DFT results

When Ba2Sr6IrPd (space group Fm-3m) is calculated with r²SCAN, the total magnetic moment per atom is 0.2 μB per atom.